Calculations on ZrO₂ (Pca2₁) doped with Si at 6.25% of the cation sublattice (polar-phase (111) in-plane lattice, ε∥ = -1%, this phase in its lowest-energy epitaxial orientation, single quasirandom Zr₃₀Si₂O₆₄ supercell) with r2SCAN+rVV10 yield an effective coordination number of Si of 4.9, a mean bond length of Si of 1.735 Å, an effective coordination number of Zr of 6.4, a mean bond length of Zr of 2.126 Å, an effective coordination number of O of 3.0 and a mean bond length of O of 2.079 Å.

With PBEsol on r2SCAN geometries, we obtain for a single interstitial Ir atom in a-Ta₅₀Si₂₀N₃₀ (initial guess: largest voids, structure relaxed, mean across sites) (remark: not checked against measurements; a learned potential made the glass; the glass settled further at some sites) a solution energy (against bulk Ir) of -0.47 eV.

Calculations on an In atom (bonded to 5 O; 3.90 Å from the defect) at interstitial H (charge -1; as H on metal; nearest metals Ga at 1.5 Å, Ga at 2.6 Å, Ga at 2.9 Å, In at 2.9 Å and In at 3.3 Å) in In-Ga-O in the amorphous phase (In:Ga at. ratio 2:1) with HSE06 on r2SCAN geometries (remark: such values missed their lab check, which had only other elements; a learned potential made the glass; usually not the lowest form at this charge; includes a lasting rearrangement of the glass; the sign means little, as η is near 1) yield a quadrupole coupling C_Q of ¹¹⁵In of 261 MHz.

Calculations on a pair made of a Ca vacancy and the H interstitial in α-calcium fluoride (lowest-energy configuration for each charge state) with hybrid DFT (HSE06) (remark: the supercell may bias an open shell's anisotropy; not checked against measurements) yield a change in formation energy at a hydrostatic volume change of -1.5% (charge 0) of 39 meV, a change in formation energy at a hydrostatic volume change of +1.5% (charge 0) of -52 meV, a change in formation energy at -2% biaxial strain in the (001) plane in the most favourable orientation (charge 0) of -42 meV, a change in formation energy at +2% biaxial strain in the (001) plane in the most favourable orientation (charge 0) of -290 meV, a change in formation energy at -1% strain under uniaxial stress along [110] in the most favourable orientation (charge 0) of -8 meV and a change in formation energy at +1% strain under uniaxial stress along [110] in the most favourable orientation (charge 0) of -37 meV.

Calculations on an unsupported 6-cation-layer HfO₂ (110) slab cleaved from the tetragonal P42/nmc phase (indexing cell: 3.6 × 3.6 × 5.2 Å, adsorbates: none, symmetry: constrained) with one-shot HSE06 on r2SCAN+rVV10 orbitals and geometries (remark: not checked against measurements) yield an energy of the crystal that it was cut from relative to the bulk monoclinic (P21/c) phase of 155.5 meV per cation.

Calculations on a surface Si atom (bonded to 3 Si, and to Si of the adsorbate; 0.3 Å below the adsorbate-free surface's top heavy atom) beside reacted SiH3(NMe2) (split into SiH3 (on Si) and C2H6N (on Si)) on clean Si(100)-p(2×2) with buckled dimers (coverage = 0.85/nm2) with PBEsol ΔSCF on r2SCAN+rVV10 geometries (remark: its lab check passed, but had no case like this; other products may be lower) yield a core-level Si 2p3/2 binding energy (from the vacuum level of the adsorbate-free surface, calibrated to one measured line) of 104.27 eV and a core-level Si 2p3/2 binding-energy shift (relative to the substrate's own line) of -0.07 eV.

Calculations on the In interstitial in cobalt disilicide in No. 225 with DFT (PBEsol) (remark: not checked against measurements; may not be converged with the cell's size) yield a formation energy relative to that of In's most stable site (extreme Co-rich limit, where a native defect costs no energy) of 2.78 eV, a formation energy relative to that of In's most stable site (extreme Si-rich limit, where a native defect costs no energy) of 2.35 eV and a formation energy relative to that of In's most stable site (chemical potentials midway between their two extremes) of 2.57 eV.

With transition-state theory on r2SCAN+rVV10, we obtain for the reaction O-[C4H12NSi]* + Hf(OtBu)4 → O-Hf(OtBu)3* + [C4H12NSi]OtBu (Hf(OtBu)4 = tetrakis(tert-butoxo)hafnium) at a full inhibitor layer of bis(dimethylamino)dimethylsilane (bound by SiMe2(NMe2)2 + H* → SiC4H12N* + C2H7N; 2.1 per nm²), less one molecule per cell, on amorphous SiO₂ with 4.1 OH/nm² (A = 1.45 nm², P = 10 Pa) (remark: not checked against measurements; crowded by its periodic images; from a constrained structure, not a true saddle; one patch of a glass that a learned potential made; the reference layer relaxed to a lower form; the slab has a lower form; with estimated vibrations) a log10 of the net rate per site in s⁻¹, ignoring competing reactions (150 °C) of -16.7, a log10 of the net rate per site in s⁻¹, ignoring competing reactions (250 °C) of -14.6 and a log10 of the net rate per site in s⁻¹, ignoring competing reactions (350 °C) of -13.1.

With RPBE//rev-vdW-DF2, we obtain for SiH₂CH₃* → CH₃* + SiH₂* on the Si-terminated TiSi(210) surface (b < c < a) (remark: not checked against measurements) a reaction energy (each species adsorbed separately) of 0.86 eV.

Calculations on the etch step (*N)2(*NH)Si(NH2) + H2O(g) → (*N)(*NH)Si(NH2)(OH) + *NH (H2O breaking the Si-N back bond (to *N)) on Si₃N₄ (amorphous, surface NH₂: 4.3 nm⁻², surface NH: 4.3 nm⁻²) (scission of the 1.85 Å bond at the Si with starting Si-N bonds of 1.71, 1.71, 1.81 and 1.85 Å, in-plane cell area 1.16 nm²) with HSE06-D3(BJ)//r2SCAN+rVV10 (remark: one patch of a glass that a learned potential made; one site of one small amorphous model; the surface is metastable, as it has a lower form) yield a computed gap of the thin slab with its surface states (before the step) of 4.34 eV, a highest occupied level of the slab (before the step, relative to vacuum) of -5.17 eV, a lowest unoccupied level of the slab (before the step, relative to vacuum) of -0.83 eV and a computed gap of the thin slab with its surface states (at the transition state) of 4.52 eV.

Calculations on a free-standing rock-salt (Fm-3m) MgO(100) slab with 8 cation layers (2×2 cell, with 1 × (O replaced by 2 F) on each face per 35 Å² cell) with r2SCAN+rVV10 (remark: the same calculation in HSE06 missed its lab check; the k-mesh can miss a band edge) yield an ionisation energy (from the bulk band edge, mean of both faces) of 7.03 eV.

Calculations on the dissociative attachment of a free electron to OsOF (gas phase, products OsF⁻ and O) with CCSD(T)//ωB97X-D3(BJ) (remark: not checked against measurements; some of this molecule's thresholds have a large triples correction) yield a thermochemical threshold energy at 0 K of 4.26 eV.

With HSE06 at r2SCAN's lattice, we obtain for Si substituting for As in cubic gallium arsenide (charge -1, Td symmetry, local vibrational mode: the only one, 3-fold degenerate) a harmonic wavenumber (64-site cell, one k-point) of 402 cm-1.

With r2SCAN+rVV10, we obtain for SiH₃(NiPr₂) adsorbate on hydroxylated rutile SnO₂(110) with surface densities of 4.7 nm⁻² terminal OH and 4.7 nm⁻² bridging OH (0.78 intact molecules per nm²) (remark: not checked against measurements; depends on the slab's thickness; at best metastable, as a reacted form is lower in r2SCAN+rVV10) an adsorption energy (negative if bound) of -0.63 eV.

Calculations on B on C's site next to interstitial F in 4H-SiC in P63mc (4H polytype, charge +1, spin 1/2, on the quasi-cubic site of C, about Cs symmetry, nucleus: Si with 3 C at 1.84 to 1.87 Å and 1 B at 2.08 Å, 2.08 Å from the atom with the most spin) with hybrid DFT (HSE06) (remark: the isotropic part lacks core polarization) yield an isotropic ²⁹Si hyperfine coupling a of -32.2 MHz and an axial ²⁹Si hyperfine coupling b (A∥ = a + 2b) of -29.9 MHz.

With hybrid DFT (HSE06), we obtain for P substituting for O in corundum (aluminum oxide) (charge 0, spin 1/2, about C2 symmetry, nucleus: O with 4 Al at 1.87 to 1.98 Å, 2.76 Å from the atom with the most spin, mean of 2 alike) a net p spin on the atom (in its PAW sphere) of 0.043 electrons.

With DFT (r2SCAN), we obtain for an O atom (bonded to 3 In and 1 Ga at 2.09 to 2.24 Å) in In-Ga-O in the amorphous phase (In:Ga at. ratio 3:1) (quenched structure 3, no defects) (remark: such values missed their lab check; a learned potential made the glass; the sign means little, as η is near 1) a quadrupole coupling C_Q of ¹⁷O of -1.75 MHz and a field-gradient asymmetry η of 0.91.

Calculations on the vacancy-mediated Ta self-diffusion jump in tantalum disilicide in No. 180 (migration path of 3.24 Å, initial-to-final site vector (0.5, 0, -0.33) in crystal coordinates) with DFT (PBEsol) (remark: not checked against measurements) yield an energy barrier of 5.56 eV.

Calculations on a free-standing ZrO₂ slab (parent phase: polar orthorhombic Pca21, orientation: (101), cation layers: 8) (slab at -1.5% equibiaxial strain, polar axis along [001], coverage of 1 OH⁻ (positive face) and 1 H⁺ (negative face) per 36 Å²) with r2SCAN+rVV10 (remark: not checked against measurements; sensitive to the arrangement of H; the k-mesh can miss a band edge) yield an ionisation energy (polarization's positive face) of 6.09 eV, an ionisation energy (polarization's negative face) of 6.12 eV, an electron affinity (polarization's positive face) of 2.09 eV, an electron affinity (polarization's negative face) of 2.13 eV and a computed band gap (counting any surface states) of 4.00 eV.

Calculations on SiF(ads) on Si-terminated WSi₂(112), tetragonal phase with RPBE//rev-vdW-DF2 (remark: the same calculation in rev-vdW-DF2 missed its lab check; the surface itself rearranges) yield a formation energy (against HF(g), SiH4(g) and H2(g)) of -0.86 eV.

With rev-vdW-DF2, we obtain for brookite titanium dioxide in No. 61 (remark: not checked against measurements) a formation energy of -3.21 eV per atom. Experiment gives TiO2 (Pbca) a formation enthalpy of -941.8 kJ/mol (brookite, 298 K).

With hybrid DFT (HSE06), we obtain for Hf₀.₅Zr₀.₅O₂:Al,Nb (12.5 and 12.5 cat%, respectively) in the monoclinic P21/c phase (fully relaxed, single Hf₁₂Zr₁₂Al₄Nb₄O₆₄ SQS) a mean static permittivity (at fixed strain) of 19.5, a lowest principal static permittivity (at fixed strain) of 16.2, a middle principal static permittivity (at fixed strain) of 20.1 and a highest principal static permittivity (at fixed strain) of 22.2.

Calculations on the reaction O-H* + Hf(MeCp)2Me(OMe) → O-Hf(MeCp)2Me* + MeOH (Hf(MeCp)2Me(OMe) = methoxo(methyl)bis(methylcyclopentadienyl)hafnium) on Cu₂O(100) with 5.6 bridging OH/nm² (model of native copper oxide) (supercell area of 1.43 nm²) with HSE06-D3(BJ)//r2SCAN+rVV10 (remark: not checked against measurements) yield a reaction energy (from the separated reactants to the adsorbed products) of -0.93 eV, a reaction energy (from the separated reactants to the separated products) of -0.68 eV and a desorption energy of the gaseous product of 0.25 eV.

Calculations on the ligand transfer F* + SiHCl(CH3)2 → Cl* + SiHF(CH3)2, which hands Cl to a top Al atom (originally bonded to 5 F) on fivefold-coordinated site on the α-AlF₃ (011̄2) surface (cell area 1.92 nm²) with RPBE//r2SCAN+rVV10 (remark: r2SCAN+rVV10 missed its lab check on barriers; the ligand ends on another atom) yield an overall barrier (largest rise from any state to a later one, desorption included) of 0.77 eV.

With B2GP-PLYP-D3(BJ)//ωB97X-D3(BJ), we obtain for the electron-induced dipolar dissociation of gaseous LaHCl₂ into H⁻ and LaCl₂⁺ (remark: not checked against measurements) a thermochemical threshold energy at 0 K of 8.18 eV.

With rev-vdW-DF2, we obtain for atomic O adsorbed on Mo(110) precovered with 6.8 O per nm² (1.75 nm² cell) (remark: this method missed its lab check on clean surfaces) a formation energy (against H2O(g) and H2(g)) of -1.44 eV.

With ωB97M-V/SMD//B3LYP-D4, we obtain for the first transition state in the aqueous oxidation of the Si-Si bond of SiH2(SiH3)-SiH3 (a cluster model of silicon) by ClO⁻ (3 further explicit waters, etchant at 1 mol/L, multistep oxidation; at this point: Si-O forms) a Si-Si Wiberg bond order (bond to the leaving group) of 1, an intrinsic atomic orbital charge on the central Si of 0.26 e, an intrinsic atomic orbital charge on the leaving Si of 0.39 e and a Si-O Wiberg bond order (forming bond) of 0.13.

Calculations on gaseous AlHMe2 (name: hydridodimethylaluminium (DMAH)) with ωB97M-V//ωB97X-D3(BJ) yield a vertical ionization energy of 10.07 eV and an adiabatic ionization energy of 9.20 eV.

With DFT (r2SCAN), we obtain for dissolved Cu in Nb in Im-3m (remark: this method missed its lab check on differences between solutes) an equilibrium activation energy of diffusion by vacancies, from its most stable site of 3.59 eV.

Calculations on the reaction Hf* + 4 F* + 2 Hhfac(g) → Hf vacancy + HfF2(hfac)2(g) + 2 HF(g) at a top Hf atom (originally bonded to already come out onto the surface, 6.3 Å from its site, and has 6 F) on fluorinated monoclinic HfO2(-111), with 18.3 F per nm² (in a rebuilt form of the surface, 1.31 nm² cell) with HSE06-D3(BJ)//r2SCAN+rVV10 (remark: r2SCAN+rVV10 missed its lab check on which materials etch; the surface has many rebuilt forms, and lower ones may exist; the surface is metastable, as it has a lower form) yield an overall reaction energy per atom removed of 2.20 eV.

With DD-PBE0, we obtain for the N_O defect in a-In-Zn-O (In/Zn = 1/1) (on a fourfold-coordinated O site with In neighbors at 2.08, 2.09, 2.26 and 2.33 Å in the defect-free host) (remark: a learned potential made the glass; not checked against measurements, and a related check on crystals missed; a single hole may be bound too weakly; one site in one model) a transition level below conduction band (+1/0) of 0.95 eV and a transition level above valence band (+1/0) of 1.66 eV.

With DFT (r2SCAN), we obtain for platinum in No. 225 (tensile loading in the [110] direction, uniaxial stress state) (remark: a lower, probably false magnetic state was set aside) a transverse strain (perpendicular to the load and to [001], at 5% tensile strain) of -1.1 %.